First-principles data

Q: What does PBEsol+SOC give for InB2P2Sb (P3m1, no. 156) (cell parameters taken from GaB2P2Sb)?
A: The density of states within about 0.2 eV of the Fermi level is 0.160 states/eV per atom.